Computed values

Y₂ReC₂ in Pnma
functional: r²SCAN
net moment: 0.00 μB/atom

Cu₂MnGeSe₄ in Pmn2₁
functional: r²SCAN
density: 5.30 g/cm³
energy above competing phases: 12 meV/atom
cohesive energy: 3.58 eV/atom
measured: density 5.29 g/cm³ (orthorhombic, calculated from lattice parameters)

Pt₉Ag₁₇Sn in R3m
functional: r²SCAN
density: 13.80 g/cm³
energy above competing phases: 39 meV/atom
cohesive energy: 3.88 eV/atom
states at Fermi level: 0.36 per eV per atom

Pt₃Ge₂ in Cmcm, (130) face, slab: large
functional: r²SCAN
adsorption energy of CO by r2SCAN: -1.359 eV